| compound | space group | case | method | remark | result |
|---|---|---|---|---|---|
| WPt2S6 | C2/m | - | PBEsol | doubtful: it includes the strain energy of another functional's geometry | formation energy per atom -0.40 eV/atom |
| FrInO2 | I-42d | - | r²SCAN | - | lowest zone-centre optic mode frequency (negative when imaginary) 57.25 1/cm; ε$_∞$ (isotropic average) 3.723; isotropically averaged refractive index n(λ → ∞) 1.929; linear birefringence (e-ray index minus o-ray index) -0.039 |
| Al$_2$Nb | P6/mmm, hexagonal | - | LDA | - | volume per atom 15.7 Å³/atom |
| HfS$_2$Se$_2$Te$_2$Zr$_2$ | Cm, monoclinic | (001) biaxial strain, ε$_∥$ = +2.4%, ε$_⊥$ = 0 | HISS | doubtful | calculated energy gap 0.40 eV |
| ClS$_2$SbSr | C2/m, monoclinic | - | PET-MAD-S 1.6 (machine-learned potential) | - | formation energy per atom -1.47 eV/atom |
| full-Heusler InNi$_2$Sc | - | - | PBEsol | - | formation energy per atom -0.48 eV/atom |
| Ti6Zn2AlIn3 | I4mm | - | PBEsol | - | N(E) within ~0.4 eV of E$_F$ 0.906 states/eV per atom |
| TaPd2Pt | P4/mmm | - | MACE-MPA-0 (machine-learned potential) | - | elastic constant C$_{44}$ 69.90 GPa; Poisson's ratio from the Hill-averaged bulk and shear moduli 0.336; longitudinal acoustic velocity (polycrystalline average) 4.457 km/s; isotropic aggregate V$_S$ 2.216 km/s; Debye temperature from elastic constants 295.3 K |